Simulation summary

[optB86b-vdW on r2SCAN geometries] VN (P-6m2), dissolved Pd, rich limits set by the pure elements or spontaneous vacancies, ignoring other compounds (remark: the same calculation in r2SCAN missed its lab check; this route is in doubt): activation energy for V-vacancy-mediated diffusion at equilibrium under V-rich conditions, referenced to the most stable site = 7.03 eV, equilibrium activation energy for diffusion by the N vacancy mechanism, relative to its most stable site (V-rich limit) = 5.02 eV, equilibrium activation energy for diffusion by the V vacancy mechanism, relative to its most stable site (N-rich limit) = 4.30 eV, activation energy for N-vacancy-mediated diffusion at equilibrium under N-rich conditions, referenced to the most stable site = 13.22 eV